Crystal & Case & Method & Remark & Highest occupied energy level in the top half of the slab with respect to vacuum [eV] & LUMO level of the upper half of the slab relative to vacuum [eV] \\
\hline
initially bare rutile GeO2(110), after adsorbing 5.6 HCl per nm² & 1.07 nm² cell & r2SCAN+rVV10 & sensitive to the slab's thickness & -7.03 & -5.20 \\
Si(111) with a full top-site H termination (one H per top Si atom) after adsorbing 3.5 HCl per nm² & 1.15 nm² cell & r2SCAN+rVV10 & a rebuilt layer, which a real surface needn't reach; this method missed its lab check on level shifts & -5.42 & -4.01 \\
initially unpassivated 4H-SiC(11-20) with 7.5 nm⁻² adsorbed Cl & 1.07 nm² cell & HSE06//r2SCAN+rVV10 & r2SCAN+rVV10 missed its lab check on level shifts & -7.10 & -4.99 \\